Relaxed structures from a DFT study of Si on C's site next to a vacancy of C in SiC (P63mc); 4H polytype

They can include metastable forms, forms that only their symmetry keeps from distorting, and reference structures, such as a clean host or a free molecule. Many lattices were held, and may come from another functional. Learned potentials proposed many of the starting structures, and made any amorphous part.

A supercell with the defect (46 C and 49 Si atoms, charge -1, net moment 1 μB), relaxed in r2SCAN:
95
Lattice="9.2337 5.3311 0 -9.2337 5.3311 0 0 5.3311 10.0772" pbc="T T T"
Si 1.541 2.667 0.012
Si 3.073 5.312 0.012
Si -6.137 5.363 0.001
Si 1.552 8.001 0.006
Si -4.546 7.959 0.058
C -1.553 2.663 1.893
C 1.472 2.673 1.892
Si 5.998 5.135 1.902
C -3.067 5.316 1.879
C -0.024 5.326 1.882
C 2.982 5.334 1.898
C -6.1 5.459 1.893
C -1.463 7.936 1.87
C 1.566 8.023 1.895
C 4.57 8.059 1.893
C 0.061 10.662 1.889
Si -3.097 7.138 2.438
Si -0.02 1.765 2.524
Si 1.473 4.442 2.514
Si -4.623 4.501 2.515
Si -1.549 4.454 2.516
Si 0.03 7.084 2.514
Si 3.075 7.099 2.526
Si 1.603 9.824 2.52
Si 4.22 4.054 2.626
Si 6.1 7.242 2.587
Si -6.149 7.293 2.578
Si -1.349 9.654 2.586
C -1.54 4.442 4.41
C 1.526 4.431 4.413
C -3.076 7.113 4.406
C 0.009 7.096 4.411
C 3.077 7.1 4.418
C 1.548 9.77 4.414
C 4.613 9.782 4.411
C -0.006 12.427 4.418
C -6.176 7.094 4.469
C 6.148 7.136 4.461
C -1.498 9.747 4.461
C -4.667 9.751 4.485
Si -3.079 5.344 5.022
Si -0.001 5.325 5.034
Si -1.535 7.977 5.043
Si 1.542 7.993 5.037
Si 4.602 8.006 5.046
Si 7.701 7.999 5.042
Si -3.087 10.649 5.012
Si 3.073 10.658 5.049
Si 3.059 5.326 5.061
Si -7.704 7.989 5.054
Si -4.622 7.982 5.07
Si 0.016 10.657 5.06
C 0.005 5.325 6.916
C -4.617 7.994 6.943
C -1.537 7.994 6.923
C 1.538 7.995 6.928
C 4.603 7.99 6.915
C 3.07 10.647 6.929
C -6.173 10.666 6.94
C -3.074 10.654 6.909
C 0.01 10.661 6.94
C 6.151 10.659 6.914
C -1.52 13.319 6.911
C 1.538 13.328 6.94
Si -1.526 6.223 7.525
Si 6.159 8.856 7.504
Si -4.616 11.543 7.545
Si -1.539 11.545 7.549
Si 4.593 11.554 7.534
Si 1.534 6.224 7.566
Si -6.158 8.893 7.569
Si -3.077 8.881 7.556
Si 0 8.883 7.562
Si 3.08 8.877 7.577
Si 1.542 11.55 7.57
Si 0.003 14.216 7.56
C -1.509 6.228 9.404
C 6.187 8.84 9.354
C -3.073 8.876 9.45
C -4.603 11.53 9.418
C -1.537 11.545 9.442
C 4.58 11.564 9.404
C 0.014 14.218 9.45
C 1.54 6.227 9.457
C -6.154 8.902 9.464
C -0.001 8.884 9.454
C 3.091 8.871 9.469
C 1.539 11.552 9.46
Si 6.156 10.64 9.829
Si -4.619 8 10.074
Si -1.542 7.987 10.075
Si -9.225 10.659 10.074
Si -3.076 10.655 10.07
Si -0.003 10.66 10.073
Si -1.522 13.325 10.061

A supercell with the defect (46 C and 49 Si atoms, charge -1, net moment 1 μB), relaxed in HSE06:
95
Lattice="9.2337 5.3311 0 -9.2337 5.3311 0 0 5.3311 10.0772" pbc="T T T"
Si 1.542 2.667 0.012
Si 3.075 5.311 0.013
Si -6.136 5.364 0
Si 1.553 8.001 0.006
Si -4.543 7.958 0.056
C -1.554 2.662 1.894
C 1.471 2.673 1.894
Si 5.994 5.129 1.901
C -3.067 5.316 1.879
C -0.025 5.326 1.882
C 2.98 5.335 1.9
C -6.099 5.464 1.894
C -1.462 7.935 1.87
C 1.567 8.025 1.896
C 4.57 8.061 1.893
C 0.061 10.662 1.889
Si -3.097 7.136 2.436
Si -0.022 1.764 2.525
Si 1.47 4.443 2.514
Si -4.622 4.503 2.515
Si -1.549 4.453 2.515
Si 0.032 7.084 2.514
Si 3.074 7.101 2.527
Si 1.604 9.825 2.52
Si 4.211 4.06 2.634
Si 6.099 7.241 2.586
Si -6.154 7.292 2.582
Si -1.348 9.652 2.586
C -1.54 4.441 4.409
C 1.527 4.43 4.413
C -3.077 7.113 4.404
C 0.01 7.097 4.411
C 3.077 7.1 4.419
C 1.548 9.771 4.414
C 4.613 9.782 4.411
C -0.006 12.427 4.418
C -6.177 7.093 4.471
C 6.148 7.135 4.46
C -1.498 9.747 4.461
C -4.667 9.752 4.486
Si -3.078 5.344 5.021
Si -0.001 5.325 5.033
Si -1.535 7.977 5.042
Si 1.542 7.993 5.037
Si 4.602 8.006 5.045
Si 7.701 7.999 5.041
Si -3.086 10.649 5.01
Si 3.073 10.657 5.05
Si 3.058 5.327 5.062
Si -7.704 7.989 5.055
Si -4.622 7.981 5.069
Si 0.016 10.657 5.06
C 0.005 5.325 6.916
C -4.617 7.995 6.944
C -1.536 7.994 6.923
C 1.538 7.995 6.929
C 4.603 7.99 6.914
C 3.07 10.647 6.929
C -6.174 10.666 6.941
C -3.073 10.654 6.908
C 0.011 10.661 6.94
C 6.151 10.66 6.915
C -1.519 13.319 6.91
C 1.539 13.328 6.941
Si -1.526 6.223 7.525
Si 6.16 8.855 7.502
Si -4.615 11.543 7.543
Si -1.539 11.545 7.548
Si 4.593 11.554 7.534
Si 1.534 6.224 7.566
Si -6.157 8.893 7.569
Si -3.076 8.881 7.555
Si 0.001 8.883 7.562
Si 3.081 8.877 7.578
Si 1.543 11.55 7.57
Si 0.003 14.216 7.56
C -1.508 6.228 9.403
C 6.188 8.839 9.351
C -3.072 8.876 9.449
C -4.601 11.53 9.416
C -1.536 11.546 9.442
C 4.581 11.564 9.404
C 0.015 14.218 9.45
C 1.54 6.227 9.457
C -6.153 8.903 9.465
C 0 8.883 9.455
C 3.093 8.87 9.471
C 1.541 11.552 9.461
Si 6.156 10.639 9.825
Si -4.619 8 10.074
Si -1.541 7.987 10.075
Si -9.225 10.658 10.074
Si -3.076 10.655 10.069
Si -0.002 10.661 10.072
Si -1.522 13.325 10.06

A supercell with the defect (46 C and 49 Si atoms, charge -1, net moment 1 μB), relaxed in PBEsol:
95
Lattice="9.2337 5.3311 0 -9.2337 5.3311 0 0 5.3311 10.0772" pbc="T T T"
Si 1.543 2.666 0.013
Si 3.076 5.312 0.014
Si -6.137 5.362 -0.001
Si 1.553 8 0.006
Si -4.544 7.958 0.072
C -1.554 2.662 1.893
C 1.475 2.67 1.893
Si 5.991 5.129 1.903
C -3.07 5.32 1.879
C -0.025 5.325 1.881
C 2.985 5.335 1.899
C -6.1 5.461 1.893
C -1.469 7.934 1.87
C 1.565 8.025 1.896
C 4.568 8.06 1.892
C 0.062 10.662 1.887
Si -3.11 7.143 2.434
Si -0.021 1.764 2.524
Si 1.473 4.44 2.515
Si -4.623 4.501 2.515
Si -1.551 4.455 2.516
Si 0.03 7.084 2.514
Si 3.075 7.101 2.527
Si 1.605 9.824 2.52
Si 4.209 4.052 2.633
Si 6.1 7.245 2.587
Si -6.147 7.282 2.575
Si -1.344 9.653 2.587
C -1.541 4.442 4.409
C 1.529 4.43 4.412
C -3.079 7.116 4.397
C 0.009 7.097 4.41
C 3.077 7.101 4.418
C 1.548 9.77 4.412
C 4.614 9.782 4.411
C -0.005 12.428 4.417
C -6.175 7.092 4.466
C 6.149 7.136 4.461
C -1.498 9.749 4.462
C -4.666 9.755 4.483
Si -3.079 5.345 5.02
Si -0.001 5.325 5.033
Si -1.536 7.977 5.041
Si 1.542 7.994 5.038
Si 4.601 8.007 5.045
Si 7.702 8 5.041
Si -3.085 10.651 5.007
Si 3.058 5.329 5.062
Si -7.703 7.989 5.053
Si -4.621 7.981 5.068
Si 0.017 10.659 5.061
Si 3.073 10.656 5.05
C 0.006 5.325 6.915
C -4.617 7.996 6.943
C -1.538 7.995 6.922
C 1.539 7.995 6.93
C 4.602 7.99 6.915
C 3.07 10.645 6.93
C -6.174 10.667 6.941
C -3.073 10.655 6.906
C 0.011 10.662 6.941
C 6.15 10.66 6.915
C -1.518 13.319 6.911
C 1.539 13.328 6.939
Si -1.526 6.223 7.523
Si 6.159 8.855 7.502
Si -4.615 11.544 7.544
Si -1.539 11.545 7.548
Si 4.593 11.554 7.533
Si 1.533 6.224 7.567
Si -6.157 8.893 7.569
Si -3.077 8.883 7.555
Si 0 8.883 7.561
Si 3.082 8.876 7.581
Si 1.544 11.551 7.57
Si 0.003 14.217 7.56
C -1.506 6.229 9.403
C 6.185 8.837 9.356
C -3.072 8.876 9.45
C -4.602 11.532 9.419
C -1.537 11.545 9.442
C 4.58 11.565 9.404
C 1.54 6.226 9.457
C -6.153 8.902 9.464
C 0.001 8.883 9.455
C 3.097 8.867 9.477
C 1.542 11.551 9.461
C 0.015 14.217 9.45
Si 6.157 10.641 9.822
Si -4.619 7.999 10.074
Si -1.54 7.987 10.075
Si -9.225 10.658 10.074
Si -3.076 10.655 10.07
Si -0.001 10.66 10.072
Si -1.523 13.325 10.061

A supercell with the defect (46 C and 49 Si atoms, charge -1, net moment 1 μB), relaxed in RPBE:
95
Lattice="9.2337 5.3311 0 -9.2337 5.3311 0 0 5.3311 10.0772" pbc="T T T"
Si 1.543 2.666 0.013
Si 3.077 5.311 0.014
Si -6.136 5.362 -0.001
Si 1.553 8 0.006
Si -4.542 7.958 0.083
C -1.555 2.662 1.893
C 1.475 2.67 1.893
Si 5.991 5.128 1.903
C -3.071 5.322 1.88
C -0.024 5.325 1.881
C 2.987 5.335 1.899
C -6.099 5.461 1.893
C -1.471 7.935 1.87
C 1.564 8.024 1.896
C 4.568 8.06 1.892
C 0.061 10.663 1.887
Si -3.121 7.151 2.427
Si -0.022 1.765 2.525
Si 1.475 4.44 2.516
Si -4.623 4.501 2.515
Si -1.552 4.456 2.516
Si 0.029 7.084 2.515
Si 3.075 7.1 2.527
Si 1.604 9.824 2.52
Si 4.214 4.044 2.627
Si 6.098 7.241 2.586
Si -6.144 7.285 2.574
Si -1.347 9.653 2.587
C -1.541 4.443 4.409
C 1.529 4.43 4.413
C -3.08 7.116 4.395
C 0.009 7.097 4.41
C 3.077 7.101 4.418
C 1.548 9.77 4.413
C 4.613 9.781 4.411
C -0.006 12.428 4.417
C -6.176 7.092 4.466
C 6.149 7.136 4.461
C -1.498 9.749 4.461
C -4.665 9.754 4.481
Si -3.079 5.346 5.019
Si -0.001 5.325 5.033
Si -1.537 7.977 5.039
Si 1.542 7.994 5.038
Si 4.601 8.007 5.046
Si 7.701 8 5.041
Si -3.085 10.65 5.005
Si 3.059 5.328 5.061
Si -7.703 7.989 5.053
Si -4.622 7.981 5.066
Si 0.017 10.658 5.061
Si 3.073 10.655 5.05
C 0.006 5.325 6.916
C -4.617 7.996 6.942
C -1.538 7.995 6.922
C 1.539 7.996 6.93
C 4.602 7.99 6.916
C 3.07 10.645 6.931
C -6.172 10.667 6.941
C -3.074 10.655 6.906
C 0.011 10.662 6.941
C 6.15 10.66 6.915
C -1.519 13.319 6.912
C 1.54 13.327 6.94
Si -1.526 6.223 7.524
Si 6.158 8.855 7.504
Si -4.615 11.545 7.545
Si -1.539 11.545 7.548
Si 4.593 11.554 7.533
Si 1.534 6.224 7.567
Si -6.157 8.893 7.568
Si -3.077 8.883 7.555
Si 0 8.883 7.561
Si 3.083 8.876 7.583
Si 1.544 11.55 7.571
Si 0.003 14.216 7.56
C -1.506 6.229 9.404
C 6.184 8.837 9.358
C -3.073 8.877 9.449
C -4.602 11.534 9.421
C -1.536 11.545 9.442
C 4.58 11.565 9.405
C 1.54 6.226 9.457
C -6.153 8.902 9.464
C 0.001 8.883 9.454
C 3.099 8.867 9.479
C 1.542 11.551 9.461
C 0.015 14.217 9.45
Si 6.157 10.641 9.825
Si -4.618 7.999 10.074
Si -1.54 7.988 10.075
Si -9.225 10.659 10.074
Si -3.076 10.656 10.07
Si -0.001 10.66 10.072
Si -1.523 13.325 10.061
